| crystal | case | theory | remark | ET,vert(0→+1) − EV(GaN) [eV] | energy gained by relaxing the defect in charge state +1 from the geometry of charge state 0 [eV] | mass-weighted structural difference between the equilibrium geometries in charge states +1 and 0 [amu^½ Å] |
|---|---|---|---|---|---|---|
| interstitial H at the interfaces of Si3N4 on both polar surfaces of GaN | Ga-face (0001) GaN/amorphous Si3N4 interface 1, 2.7 Å on the a-Si3N4 side, bonded to 1 N in charge state +2, to 1 Si in charge state -1 | HSE | one site in one model; one charge is only metastable; the defect moves or rebonds away from this site; the H stays a proton, with its electrons on the stack's own atoms; this method missed its lab check; includes rebonding | 1.22 | 2.06 | 11.5 |